Computed values

Crystal & Space group & Case & Method & Remark & Electronic DOS in a window of about ±0.2 eV centered on the Fermi energy [states/eV per atom] \\
\hline
(110) ZrNbRu2 surface & Fm-3m & 6.7 Å film & GGA-PBEsol & doubtful & 0.772 \\
(101) α-iron disilicide surface & - & 9.5 Å film & GGA-PBEsol & - & 0.374 \\
(010) Ti2TaRu3 surface & Cmmm & 19.5 Å film & WC & - & 0.569 \\
(11-20) Ta4Mo3 surface & R3m & 4.5 Å film & HSE & - & 0.981 \\
(010) ScZr4In surface & Cmmm & 14.1 Å film & GGA-PBEsol & - & 1.478 \\
(11-20) PtNi2Si4 surface & R-3m & 5.5 Å film & SCAN+rVV10 & doubtful & 0.281 \\
IrRh2 & I41/amd & (001) surface, 11.4 Å film & r²SCAN & - & 1.259 \\
(11-20) Ag3Cu surface & R-3m & 7.0 Å film & vdW-DF-cx & - & 0.274 \\
WPt2 & - & film with its surfaces parallel to the (010) planes, about 8 Å thick, with Pd for the outermost Pt & HSE & - & 0.710 \\
Ca2Mg2Cu & R-3m & - & HISS & - & 0.382 \\
Au2In6Sn & P-3m1 & - & r²SCAN & - & 0.321 \\
(0001) Pd3Se2 surface & R32 & 13.0 Å film & MS1 & - & 0.616 \\